DFT (PBEsol) predicts that AlMo2Nb2W (space group Cm) has a density of 10.21 g/cm³, a mean nearest-neighbor separation of 2.717 Å, a unit-cell parameter a of 8.776 Å, a unit cell dimension b of 6.557 Å, a unit cell dimension c of 7.012 Å and a conventional unit-cell parameter β of 108.4 °.

r2SCAN meta-GGA gives GeTiZn (space group P-6m2) a density of 6.784 g/cm³, a mean nearest-neighbor separation of 2.559 Å, a unit-cell parameter a of 4.186 Å, a unit cell dimension c of 2.998 Å and an average Ge-site bond length (3 nearest neighbors) of 2.417 Å.

r2SCAN meta-GGA gives lithium aluminum diselenide (space group I-42d) a density of 3.435 g/cm³, a mean nearest-neighbor separation of 2.436 Å, a unit-cell parameter a of 5.870 Å, a unit cell dimension c of 10.77 Å and an average Al-site bond length (4 nearest neighbors) of 2.395 Å.

HSE06 hybrid DFT gives MgZn3Se3Te (space group Cm) a density of 4.772 g/cm³, a mean nearest-neighbor separation of 2.510 Å, a unit-cell parameter a of 15.36 Å, a unit cell dimension b of 4.166 Å, a unit cell dimension c of 7.201 Å and a conventional unit-cell parameter β of 117.9 °.

r2SCAN meta-GGA gives Cu3AgIn (space group Cm) a density of 9.430 g/cm³, a mean nearest-neighbor separation of 2.592 Å, a unit-cell parameter a of 8.078 Å, a unit cell dimension b of 4.084 Å, a unit cell dimension c of 5.651 Å and a conventional unit-cell parameter β of 128.7 °.

r2SCAN meta-GGA predicts that In2B5N4As3 (space group Cm) has a density of 5.077 g/cm³, a mean nearest-neighbor separation of 1.752 Å, a unit-cell parameter a of 20.15 Å, a unit cell dimension b of 2.719 Å, a unit cell dimension c of 7.142 Å and a conventional unit-cell parameter β of 109.4 °.

r2SCAN meta-GGA predicts that Cu2PtTi (space group Cmcm) has a density of 11.34 g/cm³, a mean nearest-neighbor separation of 2.582 Å, a unit-cell parameter a of 5.390 Å, a unit cell dimension b of 9.187 Å, a unit cell dimension c of 4.377 Å and an average Cu-site bond length (12 nearest neighbors) of 2.676 Å.

HSE06 hybrid DFT predicts that As3Rh4SbSe4 (space group R3) has a density of 8.263 g/cm³, a mean nearest-neighbor separation of 2.461 Å, a unit-cell parameter a of 8.528 Å, a unit cell dimension c of 10.28 Å, an average distance from Sb to its 4 nearest neighbors of 2.543 Å and an average distance from As to its 4 nearest neighbors of 2.463 Å.